{"formula": "TiC", "sg": "P-6m2", "xc": "LDA", "remark": "doubtful", "mean Fermi velocity [10⁵ m/s]": 2.464}
{"formula": "ScZrRuCu", "sg": "P4mm", "xc": "r²SCAN", "remark": "doubtful", "mean Fermi velocity [10⁵ m/s]": 4.070}